Simulation summary

wurtzite Ga0.75Sc0.25N with Lu on 4.17% of the cation sites, stress-free, one quasi-random Ga34Sc12Lu2N48 cell, single domain / HSE (remark: not checked against measurements) / piezoelectric coefficient e33: 1.59 C/m2 / piezoelectric coefficient e31: -0.51 C/m2 / piezoelectric coefficient e15: -0.26 C/m2 / piezoelectric modulus e31,f of a laterally clamped film: -1.26 C/m2
bare C54-TiSi2(001), Mo(CO)6 adsorbed, 1.57 nm² cell / r²SCAN+rVV10 (remark: includes a rearrangement of the surface; the adsorbed molecule has a nearly broken bond; the slab has a lower form) / dipole moment change per cell upon adsorption (positive end outward = positive): -0.83 e Å / Φ(with adsorbate) − Φ(without adsorbate): 0.93 eV / ZPVE contribution to the adsorption energy: -0.01 eV / harmonic entropy change of adsorption, ΔS_ads(250 °C, 1 bar): -236 J/(mol K)
Si(100)-(2×1):Cl with Cl–Si–Si–Cl dimers, O atom (in C3H6O; bonded to C, and to Si of the surface) of reacted acetone (inserted into a surface Si-Si bond), coverage 0.85 per nm² / PBEsol ΔSCF on r²SCAN+rVV10 geometries (remark: other products may be lower) / EB(O 1s) (adsorbate-free surface E_vac = 0, calibrated to one experimental line): 537.16 eV
the gas-phase ion-pair formation e⁻ + SnH2(thf) → SnH(thf)⁺ + H⁻ + e⁻, thf: tetrahydrofuran / B2GP-PLYP-D3(BJ)//ωB97X-D3(BJ) (remark: not checked against measurements) / reaction threshold energy from thermochemistry at 0 K: 7.82 eV
amorphous In-Ga-Zn oxide (In:Ga:Zn = 1:3:2), O atom (bonded to 1 In and 3 Zn; 2.62 Å from the defect) at an O vacancy holding two H (charge +2; as one H on metal and a hydroxyl; the missing O was bonded to 1 Ga and 3 Zn; nearest metals Ga at 1.7 Å, Zn at 2.1 Å, Zn at 2.2 Å, Zn at 2.7 Å and Ga at 3.0 Å) / HSE06 on r²SCAN geometries (remark: such values missed their lab check; a learned potential made the glass; includes a lasting rearrangement of the glass) / C_Q (e²qQ/h) of ¹⁷O: -2.48 MHz
polar o-phase (Pca21) HfO2 (001) film with 6 layers of metal ions and vacuum on both sides, polar axis c, 1×2 cell, with 2 × (OH⁻ added on the positive face and H⁺ added on the negative face), doped with 1 Ta for Hf and 1 N for O per 52 Å² cell, dopants in the middle layers / r²SCAN+rVV10 (remark: not checked against measurements) / minimum Ta–N distance: 2.13 Å / mean change of the bond vectors well away from the dopants: 0.01 Å
clean α-Al2O3(0001), Cl atom (in Cl2Hf; bonded to Hf, and to Al of the surface; one of 2 alike) of the adsorbed product of the step HfCl3* → HfCl2* + Cl* (earlier: HfCl4 dissociates at its bond to Cl), coverage 0.73 per nm² / r²SCAN on r²SCAN+rVV10 geometries (remark: the product may have lower forms) / Bader atomic charge q(Cl) in the electronic ground state: -0.71 e / QTAIM charge of Cl in the presence of the core hole, including the hole's charge: 0.04 e / extra electrons in the adsorbate's Bader volumes with the core hole relative to the ground state (overestimate of charge transfer): 0.24 / highest minus lowest initial-state Cl 2p3/2 core-level shift (CLS) among like atoms: 0.06 eV
ZrCl4 + SiH3 → ZrCl3 + SiH3Cl (abstraction, gas phase) / ωB97X-D3(BJ) / S(products) − S(reactants) at 298 K and 1 bar: 12.8 J/(mol K) / change in zero-point energy on reaction: 8.8 kJ mol⁻¹
Ir(111) surface carrying 1.3 adsorbed hydrogen atoms per nm², with no termination before adsorption, 0.76 nm² cell / rev-vdW-DF2//r²SCAN+rVV10 (remark: r2SCAN+rVV10 missed its lab check on level shifts) / electronic work function: 5.73 eV / work function change relative to the unmodified surface: -0.03 eV
ZrO2 (P42/nmc), P on O's site, with the pure elements as reservoirs / r²SCAN with HSE06 band edges (remark: an unsure finite-size correction; not checked against measurements) / defect formation energy at mid-gap: 3.07 eV / thermodynamically stable charge state at EF = E_VBM + Eg/2: 7 e
Mo at the Σ7 (0001) twist grain boundary in hcp Ru, substituting for Ru, 2.26 solute atoms per nm² / r²SCAN / minimum Mo–Ru separation: 2.64 Å / molybdenum solute charge by Bader partitioning: 0.81 e / segregation-induced normal expansion of the grain boundary, relative to the undecorated boundary: 0.02 Å
the reaction MoHI3* + H* → MoI3* + H2* on Mo(110) / rev-vdW-DF2 (remark: this method puts whole depositions too far uphill; a bond is so stretched that an adsorbate may be little more than its pieces) / reaction energy with each species adsorbed separately: 0.88 eV
regular Zn–O bond near the interface between amorphous InGaZn4O7 and amorphous Al2O3 on top of it, 0.1 Å into the amorphous InGaZn4O7 from interface 2, total charge 0, reaction: Zn-O + H2O → Zn-OH + H-O / HISS + transition-state theory with a kT/h prefactor (remark: one path at one site in one model; the bonds that change differ from those named; an end point may not be fully relaxed; more than one step, with one saddle converged; not checked against measurements) / log10 of the zero-point-energy-corrected forward reaction frequency in Hz (s⁻¹) at 125 °C: 0.1 / log10 of the zero-point-energy-corrected forward reaction frequency in Hz (s⁻¹) at 400 °C: 5.5
free-standing (011) slab of monoclinic (P21/c) Hf0.5Zr0.5O2 with 8 cation layers, Hf and Zr in alternate planes, with 2 H2O taken up on each face per 38 Å² cell / one-shot HSE06 on r²SCAN+rVV10 orbitals and geometries (remark: not checked against measurements; sensitive to the arrangement of H) / change in ionization potential relative to the bare film (from the bulk VBM, averaged over both surfaces): 0.46 eV
OH-terminated α-quartz SiO2(0001) (geminal silanols, 9.7 OH/nm²), etch step (*O)SiF3 + H2(g) → *OH + SiHF3(g) (H2 breaking the last Si-O back bond; once the site has reacted with 1 HF), 1.44 nm² cell / RPBE//r²SCAN+rVV10 (remark: r2SCAN+rVV10 missed its lab check on barriers) / barrier height ΔE‡ above the adsorbed pre-reaction complex: 2.31 eV / transition-state energy relative to the separated reactants: 2.32 eV / E(TS) − E(adsorbed products): 1.99 eV
polar orthorhombic (Pca21) ZrO2 with Ca on 3.12% of the cation sites and Mo on 3.12% of the cation sites, stress-free, one quasi-random Zr30CaMoO64 cell, uniform polarization reversal through the tetragonal structure / LDA (remark: the same calculation in r2SCAN+rVV10 missed its lab check; real films switch at far lower fields) / Ec,int from the path's maximum slope, forward direction: 9.0 MV/cm / Ec,int from the path's maximum slope, backward direction: 8.9 MV/cm
4H-carborundum (P6_3mc, #186), B–F defect pair (B_C–F_C), in its lowest form at each charge / HSE (remark: not checked against measurements) / lowest eigenvalue of the elastic dipole tensor in charge state 0 (positive for lattice expansion): -2.5 eV / second-largest principal component of the elastic dipole tensor for charge state 0 (positive if the defect expands the lattice): 14.5 eV / largest principal value of the elastic dipole tensor in charge state 0 (positive for lattice expansion): 26.3 eV
amorphous Ga-Zn oxide (Ga:Zn = 2:1), Zn atom (neighbours O at 1.92, 1.97, 2.00 and 2.02 Å; nearest metal Zn at 3.08 Å; 4.44 Å from the defect) at an O vacancy (charge +1; the missing O was bonded to 2 Ga and 1 Zn; nearest metals Ga at 1.9 Å, Zn at 2.3 Å, Ga at 2.4 Å, Ga at 2.9 Å and Ga at 3.3 Å) / r²SCAN (remark: not checked against measurements; a learned potential made the glass; the isotropic part lacks core polarization; this form is never the stable one in HSE06) / A_iso(⁶⁷Zn): 22.9 MHz / principal value of A(⁶⁷Zn) with the smallest magnitude: 21.9 MHz / intermediate-magnitude principal value of the ⁶⁷Zn hyperfine tensor: 22.2 MHz / principal ⁶⁷Zn HFCC (largest in magnitude): 24.8 MHz
an isolated pair of neutral La and Au atoms, lowest electronic state found, relative to the separate atoms / scalar-relativistic r²SCAN (remark: not checked against measurements) / interatomic potential energy U(r) at r = 0.4 Å: 9278.2 eV / interatomic potential energy U(r) at r = 0.45 Å: 6490.6 eV / interatomic potential energy U(r) at r = 0.5 Å: 4693.7 eV / interatomic potential energy U(r) at r = 0.6 Å: 2593.4 eV / interatomic potential energy U(r) at r = 0.7 Å: 1488.7 eV / interatomic potential energy U(r) at r = 0.8 Å: 897.7 eV
PtCu3 (Pm-3m, #221) / HSE (remark: not checked against measurements) / Fermi surface area (both spin channels included): 32.2 Å⁻² / average carrier speed at the Fermi level: 11.1 ×10⁵ m/s / electronic density of states at the Fermi energy, N(EF): 0.249 states/(eV atom)
clean IrO2(110) slab, etch step CHF3(g) → CHF (on 1 O) + 2 F (each on 1 Ir) (CHF3 breaking its C-F bond), 1.20 nm² cell / RPBE//r²SCAN+rVV10 (remark: not checked against measurements; a lower path may exist; a structure isn't fully relaxed) / barrier height measured from the adsorbed state: 1.05 eV / transition-state energy relative to the separated reactants: 1.25 eV / overall barrier height, max(Ej − Ei) for state j after state i: 1.25 eV
Hf0.5Zr0.5O2 in the tetragonal P42/nmc structure with Sr replacing 6.25% of the cations, charge-balanced by vacancies on 3.12% of the O sites, clamped to the polar phase's (111) plane at +2% biaxial strain, in its own lowest orientation, one quasi-random Hf15Zr15Sr2O62 cell / r²SCAN (remark: not checked against measurements; the tetragonal cell is distorted, and is tetragonal only on average) / shortest pseudocubic lattice parameter: 5.127 Å / intermediate axis length of the pseudocubic unit cell: 5.197 Å / longest edge of the pseudocubic cell: 5.205 Å
clean amorphous InGaZnO4 surface, surface Ga atom (bonded to H and 3 O; 1.9 Å below the adsorbate-free surface's top heavy atom) beside reacted SiH3(NMe2) (split into C2H8NSi (on O and Zn) and H (on Ga)), coverage 0.86 per nm² / HSE06 ΔSCF on r²SCAN+rVV10 geometries (remark: its lab check passed, but had no case like this; one small patch, and a learned potential made the glass; its calibration, in a metal, may not carry over; other products may be lower) / EB(Ga 2p3/2) (adsorbate-free surface E_vac = 0, calibrated to one experimental line): 1123.03 eV
reaction Ta(NH2)3(g) + e⁻ → Ta(NH2)2⁻(g) + NH2(g) / PBE0-D3(BJ)//ωB97X-D3(BJ) (remark: not checked against measurements) / reaction threshold energy from thermochemistry at 0 K: 3.96 eV
amorphous Si2N2O surface model with NH2, OH and NH groups at respective areal densities of 1.7, 3.4 and 3.4 nm⁻², MoCl5 adsorbed on a full inhibitor layer of (dimethylamino)trimethylsilane (bound by SiMe3(NMe2) + H* → SiC3H9* + C2H7N; 2.5 per nm²), less one molecule per cell,, 1.18 nm² cell / transition-state theory on optB88-vdW//r²SCAN+rVV10 (remark: not checked against measurements; one patch of a glass that a learned potential made; the slab has a lower form; with estimated vibrations) / kB T² d ln k_des/dT for molecular desorption at 400 °C: 0.75 eV / log10(k_des/s⁻¹) for molecular desorption at 250 °C: 9.3 / log10(k_des/s⁻¹) for molecular desorption at 400 °C: 10.9 / log10(k_des/s⁻¹) for molecular desorption at 550 °C: 11.9
Cl-doped amorphous Ga-Zn-O (one Cl_O, Ga:Zn = 1:5), charge +1, as a chloride ion, with Cl bonded to Zn at 2.36 Å, Zn at 2.49 Å, Zn at 2.52 Å, Zn at 2.54 Å / r²SCAN (remark: a learned potential made the glass) / highest harmonic frequency from a partial Hessian of the defect atoms only: 245 cm⁻¹ / Bader charge of that Cl: -0.66 e
Al adatom (single) on Al(111), top layer Al_3Ta in composition / RPBE (remark: not checked against measurements; the added element's arrangement is assumed) / surface migration energy by the hopping mechanism, easiest direction: 0.301 eV / surface exchange barrier: 0.386 eV
a-In-Zn-O (In:Zn = 5:1) containing an O_i defect, at a site where it rests at charge 0 as a peroxide ion, with O bonded to Zn at 2.05 Å, In at 2.30 Å, In at 2.37 Å, and O bonded to In at 2.12 Å, In at 2.23 Å, In at 2.39 Å / r²SCAN (remark: a learned potential made the glass; not checked against measurements, and a related check on crystals missed; a single hole may be bound too weakly; one site in one model; includes a lasting rearrangement of the glass; in a larger cell the conduction band may take its electrons) / (-1/-2) CTL below the CBM: -0.07 eV / (-1/-2) CTL above the VBM: 0.94 eV
bilayer of GaSe-type In2SSe (S-In-In-Se from the bottom) on InSe in AbbA CaaC stacking, sites lettered from the bottom, anions in capitals, strained to a common lattice / LDA (remark: not checked against measurements) / absolute VBM position (referenced to the vacuum above): -5.806 eV / EC − E_vac,top: -4.677 eV
Ge(100)-(2×1):H with one H bonded to each Ge of every dimer, band of the antisymmetric C-H stretch of CH3 bonded to N (6 modes per cell) at the reacting site after the step Ge-H* + Hf(NEtMe)4 → Ge-Hf(NEtMe)3* + HNEtMe, 1.3 nm² cell / r²SCAN+rVV10 (remark: the product may have lower forms) / intensity-weighted mean harmonic frequency: 2982 cm⁻¹ / anharmonic vibrational frequency in the Morse approximation: 2849 cm⁻¹ / harmonic wavenumber ν̃ of the deuterated analogue (D instead of H): 2205 cm⁻¹
wurtzite beryllium monoxide (P6_3mc, #186), C-for-O substitution (C_O) / r²SCAN (remark: the spin is unsure) / number of singly occupied orbitals in the -1 charge state: 1 / number of singly occupied orbitals in the -2 charge state: 0.0
precursor complex for gas-phase formation of WO(NH2NH)(OH)Cl2 by addition of WO2Cl2 and N2H4, singlet / PBE0-D3(BJ)//ωB97X-D3(BJ) (remark: not checked against measurements) / relative enthalpy ΔH at 298 K (isolated reactants taken as zero): -97.5 kJ mol⁻¹